Sc9AlIn2N12 [C2/m]; HSE03 (remark: doubtful: it includes the strain energy of another functional's geometry); enthalpy of mixing ΔH_mix from the R-3m end members Sc3InN4 and Sc3AlN4 11.65 meV atom⁻¹